hydroxylated monoclinic ZrO2(-111), with 4.5 bridging OH per nm², reaction [C4H8O]H* + MoO2Cl2 → [C4H8O]MoOCl2(OH)* at a full inhibitor layer of butanal (bound by butanal + H* → C4H9O*; 3.0 per nm²), less one molecule per cell,, 1.33 nm² cell, gas at 10 Pa / transition-state theory on rev-vdW-DF2//r2SCAN+rVV10 (remark: not checked against measurements; the product can fall back, so it assumes a further step that takes 1 s; with estimated vibrations) / log10(net TOF / s⁻¹) at 250 °C, without competing reactions -18.6 / log10(net TOF / s⁻¹) at 400 °C, without competing reactions -15.5 / log10(net TOF / s⁻¹) at 550 °C, without competing reactions -15.3
H interstitial in amorphous In-Zn-O (In:Zn = 1:2), defect charge state -1, H environment: 3 bonded Zn (1.73, 1.75, 1.77 Å), nearest O (2.39 Å) / DFT-r2SCAN (remark: a learned potential made the glass; this method's wavenumbers just missed their lab check) / maximum harmonic vibrational wavenumber of H 1332 cm-1 / Bader charge on H -0.43 e
Al-terminated D023 Al3Zr(101) with a flat, clean surface, cut with its top layer 0.49 Å above the next (Al) layer, termination variant 1, primitive surface cell / DFT-r2SCAN (remark: not checked against measurements) / fraction of electrons reflected into a different band 0.30
amorphous In-Zn oxide (In:Zn = 2:1), O atom (neighbours In at 2.12 Å (which has 5 O), In at 2.18 Å (6 O), In at 2.22 Å (5 O), In at 2.23 Å (6 O); 2.38 Å from the defect) at an O vacancy (charge +2; the missing O was bonded to 3 In and 1 Zn; nearest metals Zn at 1.9 Å, In at 2.1 Å, In at 2.4 Å, In at 2.9 Å and In at 3.3 Å) / r2SCAN ΔSCF (remark: not checked against measurements; a learned potential made the glass; includes a lasting rearrangement of the glass; without the cell's charged background, about 0.2 eV higher per unit of positive charge) / O 1s XPS binding energy shift vs. the mean over O atoms in the defect-free film 0.34 eV